At the r2SCAN+rVV10 level, a vacancy of Mo beside O on Se's site in free-standing monolayer 2H-MoSe2 (remark: not checked against measurements) shows a binding energy (positive if they attract) (between neutral defects) of 0.34 eV.

According to r2SCAN+rVV10, adjacent substitutional cobalt (on the tungsten site) and oxygen (on the selenium site) in free-standing monolayer 2H-WSe2 (remark: not checked against measurements) has a binding energy (positive if they attract) (between neutral defects) of 0.25 eV.

At the rev-vdW-DF2 level, adjacent substitutional iron (on the molybdenum site) and oxygen (on the sulfur site) in free-standing monolayer 2H-MoS2 (remark: not checked against measurements) shows a binding energy (positive if they attract) (between neutral defects) of -0.23 eV.